Computed values

compound & space group & case & method & remark & γ$_{surf}$ [J/m^2] & measured \\
\hline
(11$\bar{2}$0) KSrCO$_3$F surface & P$\bar{6}$m2 & 10.5 Å slab & GGA-PBEsol & - & 0.45 & - \\
Mg3Zn2O5 & C2/m & (100) surface, 8.7 Å film & PBE+D3 & doubtful: it includes the strain energy of another functional's geometry & 2.93 & - \\
(1 1 1) nickel disilicide surface & Fm$\bar{3}$m & 15.7 Å slab & r²SCAN & doubtful: it includes the strain energy of another functional's geometry & 1.13 & - \\
FeSi-type RuSi & P213 & (001) surface, 9.4 Å film & MACE-MPA-0 (machine-learned potential) & - & 2.05 & - \\
Li4Cu2AgAl & R-3m & (11-20) surface, 6.4 Å film & GGA-PBEsol & - & 0.86 & - \\
(0 0 1) fcc nickel surface & - & 5.3 Å slab & GGA-PBE & - & 2.25 & Ni (Fm-3m): mean surface energy = 2.28 J/m² \\
(0 1 0) orthorhombic cesium lead tribromide surface & - & 4.5 Å slab & PBE+D3(BJ) & doubtful: it includes the strain energy of another functional's geometry & 0.25 & - \\
Pd4S & P-421c & (100) surface, 7.7 Å film & PBE+rVV10L & doubtful: it includes the strain energy of another functional's geometry & 1.53 & - \\
(11$\bar{2}$0) PbSbAsO$_6$ surface & P312 & 7.8 Å slab & GGA-PBE & - & 0.76 & - \\
TiNiGe & Pnma & (100) surface, 12.3 Å film & LDA & doubtful: it includes the strain energy of another functional's geometry & 2.58 & - \\
(1 0 0) In$_3$GaTe$_2$Se$_2$ surface & C2 & 12.2 Å slab & GGA-PBEsol & - & 0.17 & - \\
(1 1 0) iron surface & Fm$\bar{3}$m & 7.2 Å slab & GGA-PBEsol & doubtful & 3.58 & Fe (Im-3m): mean surface energy = 2.1 J/m² (generally measured just below the melting point) \\
(0 1 0) HfWO$_4$ surface & Cmmm & 13.9 Å slab & MACE-MPA-0 (machine-learned potential) & - & 0.96 & - \\
(0001) InGaO$_3$ surface & R$\bar{3}$ & 14.1 Å slab & GGA-PBE & doubtful: it includes the strain energy of another functional's geometry & 1.11 & - \\
(11$\bar{2}$0) SnGe$_4$STe$_4$ surface & R3m & 4.2 Å slab & PET-OMat-S (machine-learned potential) & - & 0.17 & - \\
CoAg & P-6m2 & (11-20) surface, 6.7 Å film & GGA-PBEsol & - & 1.29 & - \\